DFT results

initially bare Ge(100), with buckled dimers (p(2×2)), after adsorbing 6.3 I per nm², removal of one surface atom as GeI(g), 1.28 nm² cell
functional: rev-vdW-DF2//r2SCAN+rVV10
remark: not checked against measurements; an upper bound
ΔE_removal at the most favorable site found, with any ligands drawn from the surface: 3.33 eV

Br-adsorbed Rh(111) (θ = 12.1 Br/nm², initially adsorbate-free surface), removal of one surface atom as RhBr2(g), 0.75 nm² surface cell
functional: r2SCAN+rVV10
remark: not checked against measurements; a rebuilt layer, which a real surface needn't reach; an upper bound; r2SCAN+rVV10's magnetism here may be an artefact
ΔE_removal at the most favorable site found, with any ligands drawn from the surface: 3.00 eV